Calculated properties

According to MACE-MPA-0 (machine-learned potential), a Ta atom occupying a Ca lattice site (Ta(Ca)) (11-fold site) in Au1 Ca2 Ge2 (C2/m) (sublattice concentration 1/12) has a substitution energy of 2.94 eV.

At the GGA-PBEsol level, a Ca atom occupying a Ba lattice site (Ca(Ba)) in laurionite-type BaHOI (sublattice concentration 1/8) shows a substitution energy of 0.31 eV.

According to MACE-MPA-0 (machine-learned potential), a Ga atom occupying a Nb lattice site (Ga(Nb)) (4-fold site) in Nb3 Si2 (P4/mbm) (sublattice concentration 1/18) has a substitution energy of 1.72 eV.

At the MACE-MPA-0 (machine-learned potential) level, a Fe atom occupying a Mo lattice site (Fe(Mo)) in Al6 Cu2 Mo1 (P-3m1) (sublattice concentration 1/4) shows a substitution energy of -0.98 eV.